We ran PBEsol on HSE06 geometries on Au on Al's site in wurtzite AlN [P63mc] (charge 0, spin 1, about C1 symmetry, nucleus: N with 3 Al at 1.83 to 1.88 Å and 1 Au at 2.12 Å, 2.12 Å from the atom with the most spin) and found that its isotropic hyperfine parameter A_iso of ¹⁴N is 2.89 MHz, its dipolar hyperfine coupling T of ¹⁴N (A∥ = A_iso + 2T) is 4.03 MHz, its ¹⁴N nuclear quadrupole coupling constant is 2.54 MHz and its net spin within the atom's Voronoi cell is 0.206 electrons.